* rhombohedral PtCdF$_{6}$ in R-3, rhombohedral, neutral Cd self-interstitial, simulation box of 32 atoms: DFT-PBE largest displacement magnitude among host-lattice atoms 0.966 angstrom
* hexagonal delafossite CuScO$_{2}$, neutral O vacancy, simulation box of 32 atoms: DFT-PBE largest displacement magnitude among host-lattice atoms 0.364 angstrom
* Ge5SiN8 in I-4, neutral N interstitial, 28-atom cell: DFT-r2SCAN largest displacement magnitude among host-lattice atoms 0.587 angstrom
* SnSi5C4Ge2 in P3m1, neutral Sn-on-Si antisite (site 3 of 5), 36-atom cell: DFT-PBE largest displacement magnitude among host-lattice atoms 0.275 angstrom
* trigonal Ga$_{3}$SbAs$_{2}$ in P3m1, trigonal, neutral Ga self-interstitial, simulation box of 24 atoms: DFT-PBE largest displacement magnitude among host-lattice atoms 0.148 angstrom
* ScAlN2 in P3m1, neutral Al interstitial, 36-atom cell: DFT-PBEsol largest displacement magnitude among host-lattice atoms 0.463 angstrom
* monoclinic SnPb$_{4}$Se$_{4}$Te in Cm, monoclinic, neutral Te self-interstitial, simulation box of 30 atoms: DFT-PBEsol largest displacement magnitude among host-lattice atoms 1.181 angstrom
* rhombohedral ZnCd$_{3}$S$_{3}$Se in R3m, rhombohedral, neutral interstitial Cu atom, simulation box of 32 atoms: DFT-r2SCAN largest displacement magnitude among host-lattice atoms 0.127 angstrom
* delafossite InCuO$_{2}$, neutral O vacancy, simulation box of 28 atoms: DFT-PBEsol largest displacement magnitude among host-lattice atoms 0.410 angstrom
* monoclinic AlGa$_{2}$InO$_{6}$ in Cm, monoclinic, neutral O vacancy (next to 1 Ga), simulation box of 30 atoms: DFT-PBE largest displacement magnitude among host-lattice atoms 0.272 angstrom
* tetragonal Zn$_{2}$SSe in P-4m2, tetragonal, neutral interstitial Li atom, simulation box of 32 atoms: DFT-PBE largest displacement magnitude among host-lattice atoms 0.105 angstrom
* triclinic Ga$_{7}$As$_{3}$Sb$_{4}$ in P1, triclinic, neutral interstitial F atom, simulation box of 28 atoms: DFT-r2SCAN largest displacement magnitude among host-lattice atoms 0.308 angstrom
* trigonal Si$_{3}$CGe$_{2}$ in P3m1, trigonal, neutral Si vacancy (next to 1 C), simulation box of 24 atoms: DFT-PBEsol largest displacement magnitude among host-lattice atoms 0.390 angstrom
* trigonal AlGaNP in P3m1, trigonal, neutral N self-interstitial, simulation box of 36 atoms: DFT-PBEsol largest displacement magnitude among host-lattice atoms 1.236 angstrom
* tetragonal ScHF$_{2}$ in P4/mmm, tetragonal, neutral interstitial Cu atom, simulation box of 32 atoms: DFT-PBE largest displacement magnitude among host-lattice atoms 0.563 angstrom
* L11 CuNi, neutral interstitial B atom, simulation box of 32 atoms: DFT-PBEsol largest displacement magnitude among host-lattice atoms 0.163 angstrom